First-principles data

* P substituting for Sc at the coincidence interface of Al3Sc(111) with Ti(0001), one solute atom per 0.87 nm², matched at 1:4 surface cells, rotated by 0°, Ti strained by -1.6% and -1.6%: GGA-PBEsol (remark: the same calculation in r2SCAN missed its lab check; an idealized interface, with no sites tried inside the Ti; the conductor would break within itself first) ΔW_sep per solute atom (Rice-Wang), solute on the Ti fracture surface, negative for embrittlement -0.13 eV
* F at the Σ27(115)[1-10] STGB in fcc Cu, one solute atom per 1.00 nm²: r²SCAN (remark: only its sign was checked against measurements) Rice-Wang ΔW_sep per solute, no solute migration to a better surface site after cleavage (< 0 embrittling) -1.71 eV, ΔW_sep per unit area, no solute redistribution after cleavage -0.27 J m-2
* S at the (10-13)[1-210] symmetric tilt grain boundary of hcp Ru, one solute atom per 0.67 nm²: r²SCAN (remark: only its sign was checked against measurements; the host has moments that may be an artifact) change in ideal work of separation per segregant atom, Rice-Wang thermodynamic model, segregant at its most favourable site on either fracture surface (negative if embrittling) -3.54 eV, areal change in separation energy caused by the solute, for the most favorable site on either fracture surface -0.85 J m-2
* Y impurity in the Σ5 (001) twist GB of bcc Mo, one solute atom per 0.99 nm²: r²SCAN (remark: only its sign was checked against measurements) change in ideal work of separation per segregant atom, Rice-Wang thermodynamic model, segregant at its most favourable site on either fracture surface (negative if embrittling) -2.37 eV, areal change in separation energy caused by the solute, for the most favorable site on either fracture surface -0.38 J m-2
* interstitial N at the metastable form of the coincidence interface of C54 TiSi2(001) with N-terminated wurtzite AlN(000-1), one solute atom per 0.79 nm², matched at 4:9 surface cells, rotated by 0.1°, AlN strained by 2.5% and 1.9%, with a the shortest axis and c the longest: RPBE (remark: the same calculation in r2SCAN missed its lab check; an idealized interface, with no sites tried inside the AlN; the clean interface may be only metastable; the fracture surfaces are metastable; the conductor would break within itself first) free-surface minus interface segregation energy per solute atom (Rice-Wang, negative = embrittling), with the solute on the TiSi2 fracture surface -0.12 eV
* C at the coincidence interface of Cu(111) with C-terminated 3C-SiC(-1-1-1), one solute atom per 0.72 nm², matched at 13:9 surface cells, rotated by 13.9°, SiC strained by -1.4% and -1.4%: RPBE (remark: the same calculation in r2SCAN missed its lab check; an idealized interface, with no sites tried inside the SiC; includes a transfer of charge that parted faces wouldn't have) free-surface minus interface segregation energy per solute atom (Rice-Wang, negative = embrittling), with the solute on the SiC fracture surface 0.04 eV
* substitutional Co on Al sites at the RuAl(110)/TaN(0001) interface (WC-type TaN, Ta-terminated), one solute atom per 1.51 nm², matched at 6:10 surface cells, rotated by 24.7°, TaN strained by 1.6% and -0.5%: r²SCAN (remark: this method missed its lab check; an idealized interface, with no sites tried inside the TaN; its electronic state is unsure; the host has moments that may be an artifact; the conductor would break within itself first) free-surface minus interface segregation energy per solute atom (Rice-Wang, negative = embrittling), with the solute on the RuAl fracture surface 0.12 eV, change in interfacial work of separation ΔW_sep per area, solute on the RuAl side after fracture 0.01 J m-2
* O segregated to the coincidence interface between Cu(111) and W(110), one solute atom per 1.11 nm², matched at 10:8 surface cells, rotated by 5.3°, W strained by -0.3% and -2.3%: r²SCAN (remark: this method missed its lab check; an idealized interface, with no sites tried inside the W; the conductor would break within itself first) ΔW_sep per solute atom (Rice-Wang), solute on the W fracture surface, negative for embrittlement -2.80 eV, areal change in interface separation energy caused by the solute, solute left on the W surface -0.41 J m-2
* C at the Σ3 (112)[1-10] symmetric tilt grain boundary in bcc W, one solute atom per 0.74 nm²: r²SCAN (remark: only its sign was checked against measurements) change in ideal work of separation per segregant atom, Rice-Wang thermodynamic model, segregant at its most favourable site on either fracture surface (negative if embrittling) -0.39 eV, areal change in separation energy caused by the solute, for the most favorable site on either fracture surface -0.08 J m-2
* interstitial fluorine at the coincidence interface of NiAl(110) with a graphene bilayer, one solute atom per 1.04 nm², matched at 9:20 surface cells, rotated by 30°, graphene strained by 0.8% and -1.2%: RPBE+D4 (remark: the same calculation in r2SCAN missed its lab check; an idealized interface, with no sites tried inside the graphene) free-surface minus interface segregation energy per solute atom (Rice-Wang, negative = embrittling), with the solute on the NiAl fracture surface -0.42 eV
* Sn substituting for Al at the Σ5 (310)[001] symmetric tilt grain boundary in CsCl-type RhAl, one solute atom per 0.84 nm²: GGA-PBEsol (remark: not checked against measurements) change in ideal work of separation per segregant atom, Rice-Wang thermodynamic model, segregant at its most favourable site on either fracture surface (negative if embrittling) -0.73 eV
* O substituting for N at the Σ5 (310)[001] symmetric tilt grain boundary in rock-salt TiN, one solute atom per 0.57 nm²: GGA-PBEsol (remark: not checked against measurements) change in ideal work of separation per segregant atom, Rice-Wang thermodynamic model, segregant at its most favourable site on either fracture surface (negative if embrittling) -0.18 eV
* Cr at the Cu(111)/TiN(111) coincidence interface with Ti-terminated TiN, one solute atom per 0.66 nm², matched at 4:3 surface cells, rotated by 30°, TiN strained by -2.4% and -2.4%: GGA-PBEsol (remark: the same calculation in r2SCAN missed its lab check; an idealized interface, with no sites tried inside the TiN; the conductor would break within itself first) free-surface minus interface segregation energy per solute atom (Rice-Wang, negative = embrittling), with the solute on the TiN fracture surface 0.48 eV
* Cu at the coherent Rh(111)/Ru(0001) interface, one solute atom per 0.75 nm², matched at 1:1 surface cells, rotated by 0°, Ru strained by -0.6% and -0.6%: RPBE (remark: the same calculation in r2SCAN missed its lab check; an idealized interface, with no sites tried inside the Ru; the conductor would break within itself first) ΔW_sep per solute atom (Rice-Wang), solute on the Rh fracture surface, negative for embrittlement -0.31 eV
* Cu at a Mo site of the coincidence interface joining the (110) face of tetragonal MoSi2 to the (0001) face of β-Si3N4, one solute atom per 0.53 nm², matched at 3:1 surface cells, rotated by 29.9°, Si3N4 strained by 3.1% and 2.8%: RPBE (remark: the same calculation in r2SCAN missed its lab check; an idealized interface, with no sites tried inside the Si3N4; the fracture surfaces are metastable; includes a transfer of charge that parted faces wouldn't have) free-surface minus interface segregation energy per solute atom (Rice-Wang, negative = embrittling), with the solute on the Si3N4 fracture surface 1.99 eV
* tantalum substituting for silicon at the (211) twin boundary in C11b WSi2, one solute atom per 0.85 nm²: GGA-PBEsol (remark: not checked against measurements) change in ideal work of separation per segregant atom, Rice-Wang thermodynamic model, segregant at its most favourable site on either fracture surface (negative if embrittling) 0.62 eV
* Co substituting for Al at the coincidence interface of IrAl(110) with O-terminated α-quartz SiO2(0001), one solute atom per 1.27 nm², matched at 10:6 surface cells, rotated by 0°, SiO2 strained by 1.4% and -0.6%: r²SCAN (remark: this method missed its lab check; an idealized interface, with no sites tried inside the SiO2; the partner has distorted; the host has moments that may be an artifact; the conductor would break within itself first; the fracture surfaces are metastable; the bare oxygen-rich face may have a lower form) free-surface minus interface segregation energy per solute atom (Rice-Wang, negative = embrittling), with the solute on the IrAl fracture surface -0.47 eV, change in interfacial work of separation ΔW_sep per area, solute on the IrAl side after fracture -0.06 J m-2
* silicon at the coincidence-site-lattice interface between ruthenium (0001) and titanium (0001), one solute atom per 1.01 nm², matched at 16:13 surface cells, rotated by 13.9°, Ti strained by 2.2% and 2.2%: r²SCAN (remark: this method missed its lab check; an idealized interface, with no sites tried inside the Ti; a lower structure may exist; the conductor would break within itself first) ΔW_sep per solute atom (Rice-Wang), solute on the Ti fracture surface, negative for embrittlement 0.81 eV, areal change in interface separation energy caused by the solute, solute left on the Ti surface 0.13 J m-2
* Ag_Co at the Si-terminated CoSi2(111)/Ta-terminated WC-type TaN(0001) coincidence interface, one solute atom per 0.86 nm², matched at 7:12 surface cells, rotated by 10.9°, TaN strained by -2.2% and -2.2%: GGA-PBEsol (remark: the same calculation in r2SCAN missed its lab check; an idealized interface, with no sites tried inside the TaN; the conductor would break within itself first) free-surface minus interface segregation energy per solute atom (Rice-Wang, negative = embrittling), with the solute on the CoSi2 fracture surface -0.73 eV
* Zr at the Ir(111)/TiN(111) coincidence interface with Ti-terminated TiN, one solute atom per 1.02 nm², matched at 16:13 surface cells, rotated by 13.9°, TiN strained by 0.8% and 0.8%: GGA-PBEsol (remark: the same calculation in r2SCAN missed its lab check; an idealized interface, with no sites tried inside the TiN; the conductor would break within itself first) ΔW_sep per solute atom (Rice-Wang), solute on the Ir fracture surface, negative for embrittlement -0.68 eV
* substitutional Co on the Ni sublattice at the Σ5 (310)/[001] STGB in fluorite NiSi2, one solute atom per 0.92 nm²: RPBE (remark: not checked against measurements; the fracture surfaces are metastable; the cut leaves faces that lie above the crystal's plain ones) change in ideal work of separation per segregant atom, Rice-Wang thermodynamic model, segregant at its most favourable site on either fracture surface (negative if embrittling) 0.28 eV
* Ti in place of an interfacial Ni atom in the NiAl(110)/Ru(0001) coincidence cell, one solute atom per 0.93 nm², matched at 8:15 surface cells, rotated by 30°, Ru strained by -0.2% and -2.2%: r²SCAN (remark: this method missed its lab check; an idealized interface, with no sites tried inside the Ru; the conductor would break within itself first) ΔW_sep per solute atom (Rice-Wang), solute on the Ru fracture surface, negative for embrittlement 0.43 eV, areal change in interface separation energy caused by the solute, solute left on the Ru surface 0.07 J m-2
* Al in an interstitial site at the (11-21) twin boundary of WC-structured TaN, one solute atom per 0.66 nm²: GGA-PBEsol (remark: not checked against measurements) Rice-Wang ΔW_sep per solute, no solute migration to a better surface site after cleavage (< 0 embrittling) -2.77 eV
* magnesium segregated at the Mo(110)∥TiN(001) coincidence interface, one solute atom per 0.84 nm², matched at 12:10 surface cells, rotated by 26.2°, TiN strained by -1.9% and -4.1%: r²SCAN (remark: this method missed its lab check; an idealized interface, with no sites tried inside the TiN; the fracture surfaces are metastable) ΔW_sep per solute atom (Rice-Wang), solute on the Mo fracture surface, negative for embrittlement -1.37 eV, areal change in interface separation energy caused by the solute, solute left on the Mo surface -0.26 J m-2